DFT results

[DFT (LDA)] NaInF4 (R-3m): C33 = 97.03 GPa, C44 = 37.40 GPa, ν (Hill average) = 0.316, longitudinal acoustic velocity (polycrystalline average) = 4.942 km/s, transverse sound velocity vt of the polycrystalline aggregate = 2.563 km/s, Debye temperature derived from elastic moduli = 373.2 K
[PBEsol+D3] Be2MgP2 (P-3m1, trigonal): C33 = 199.3 GPa, C44 = 43.72 GPa, ν (Hill average) = 0.244, longitudinal acoustic velocity (polycrystalline average) = 8.615 km/s, transverse sound velocity vt of the polycrystalline aggregate = 5.010 km/s, Debye temperature derived from elastic moduli = 690.2 K